Calculated properties

When CdNi3O4 (Pm-3n, no. 223) is calculated with DFT (r2SCAN), the E_form is -1.04 eV atom⁻¹.
We ran DFT (PBE) on CsBiF6 (Cmcm, no. 63) and found that its E_form is -2.21 eV atom⁻¹.
When TlLuF6 (P-6m2, no. 187) is calculated with DFT (r2SCAN), the E_form is -3.10 eV atom⁻¹.
We ran DFT (r2SCAN) on Rb2InPaO5 (Ima2, no. 46) and found that its E_form is -2.55 eV atom⁻¹.
We ran r2SCAN+rVV10 on Fe2BrF5 (Imm2, no. 44) and found that its E_form is -2.23 eV atom⁻¹.
We ran DFT (r2SCAN) on BaPbCu2S4 (Ama2, no. 40) and found that its E_form is -0.85 eV atom⁻¹.
We ran DFT (r2SCAN) on K2Li3CuS3 (Imm2, no. 44) and found that its E_form is -1.22 eV atom⁻¹.
When K2PdBi2 (Cmmm, no. 65) is calculated with DFT (r2SCAN), the E_form is -0.41 eV atom⁻¹.
When CrF4 (Fdd2, no. 43) is calculated with r2SCAN+rVV10, the E_form is -2.63 eV atom⁻¹. Measurements on CrF4 (phase not stated) find a formation enthalpy of -298 kcal/mol, or -2.58 eV/atom (298 K).
We ran r2SCAN+rVV10 on Eu2SiS4 (P21, no. 4) and found that its E_form is -1.80 eV atom⁻¹.
We ran r2SCAN+rVV10 on C6P2O5 (P321, no. 150) and found that its E_form is -1.06 eV atom⁻¹.
When Li5CuO3 (C2/m, no. 12) is calculated with DFT (r2SCAN), the E_form is -1.73 eV atom⁻¹.
When zinc-blende MnSe (F-43m) is calculated with r2SCAN+rVV10, the E_form is -0.91 eV atom⁻¹. Experiment gives MnSe (Fm-3m) a formation enthalpy of -172 kJ/mol, or -0.889 eV/atom.
We ran DFT (PBE) on Be4Al4C5 (R3m) and found that its E_form is -0.11 eV atom⁻¹.
We ran DFT (PBE) on Ni3ZnB2 (C2/m, no. 12) and found that its E_form is -0.28 eV atom⁻¹.
When Ho3Mg3RhAu2 (P-62m, no. 189) is calculated with DFT (r2SCAN), the E_form is -0.71 eV atom⁻¹.
We ran r2SCAN+rVV10 on KSiB3 (Pnnm, no. 58) and found that its E_form is -0.01 eV atom⁻¹.
We ran DFT (PBE) on K2SnP2 (Ibam, no. 72) and found that its E_form is -0.38 eV atom⁻¹.
We ran DFT (r2SCAN) on TaVC2 (I41/amd, no. 141) and found that its E_form is -0.58 eV atom⁻¹.
When Th2Ti4H13 (R3, no. 146) is calculated with DFT (r2SCAN), the E_form is -0.52 eV atom⁻¹.
We ran r2SCAN+rVV10 on Pb3Be3(TeO6)(PO4)2 (P321) and found that its E_form is -2.17 eV atom⁻¹.
When BeCr2Se4 (Fd-3m, no. 227) is calculated with DFT (r2SCAN), the E_form is -0.86 eV atom⁻¹.
When BaCrS2 (P4/nmm, no. 129) is calculated with DFT (PBE), the E_form is -1.31 eV atom⁻¹.
We ran DFT (r2SCAN) on LuRhAs (P-62m) and found that its E_form is -1.20 eV atom⁻¹.
When BaMo6S8 (R-3) is calculated with DFT (r2SCAN), the E_form is -1.06 eV atom⁻¹.
We ran r2SCAN+U on K2MgCrF6 (P4/mmm, no. 123) and found that its E_form is -3.22 eV atom⁻¹.
We ran DFT (PBE) on PbS (P63/mmc, no. 194) and found that its E_form is -0.47 eV atom⁻¹. Experimentally, PbS (Fm-3m) has a formation enthalpy of -99 kJ/mol (298 K).
We ran r2SCAN+rVV10 on Mn2TiO6 (Pm, no. 6) and found that its E_form is -2.48 eV atom⁻¹.
When AgRuF6 (R-3, no. 148) is calculated with r2SCAN+rVV10, the E_form is -1.85 eV atom⁻¹.
We ran r2SCAN+rVV10 on CsNaBr2 (P4/mmm, no. 123) and found that its E_form is -1.83 eV atom⁻¹.
We ran r2SCAN+rVV10 on AgCuCl2 (P3m1) and found that its E_form is -0.59 eV atom⁻¹.
We ran r2SCAN+rVV10 on NiPSe3 (R-3, no. 148) and found that its E_form is -0.28 eV atom⁻¹.